Computed values

Task: estimate the r2SCAN+U+rVV10 result for the (1 1 -1) monoclinic C6H12CaMnO12 surface (C2/c) (outermost layer H (out of CaCH2O), subsurface O, HO (out of H2O), H (out of H2O), CaCHO (out of CaCH2O) and HO).
Answer: surface relaxation Δz of the outer H atoms (relative to the slab center, outward positive) 0.25 Å

Task: estimate the r2SCAN with HSE06 band edges result for the V_{S} defect in tetragonal AgGaS2.
Answer: luminescence band width at room temperature for capture of a hole by the defect with charge -1 0.31 eV